## ordered Mg0.2Zn0.8Se(11-21) (P3m1, trigonal)
r2SCAN+rVV10 results
surface energy: 0.6 J/m2

## Ba2AgInO4 (P4/mmm, tetragonal)
AMSET without the carriers' screening of phonons (r2SCAN's bands fitted to HSE06's, with spin-orbit coupling) results
share of polar phonons in the pure crystal's scattering of holes at 600 K: 97 %
ratio of the best axis's peak power factor with holes at 600 K by AMSET to the worst axis's at that doping: 105.5
peak power factor with holes at 600 K by AMSET along the best axis: 3.3 μW/(cm K²)
conductivity with 10¹⁹ holes per cm³ at 600 K by AMSET: 8 S/cm
mobility with 10¹⁹ holes per cm³ at 600 K by AMSET: 5 cm²/(V s)